First-principles data

Calculations on the (10-10) surface of Na2Li4InSb in R-3m (5.6 Å film) with PBE yield a calculated band gap of 0.0 eV.

With LDA, we obtain for orthorhombic GaAlNP in Pmn2_1 an energy of mixing from Ga2NP and Al2NP in the Pmn21 structure of 67.88 meV/atom.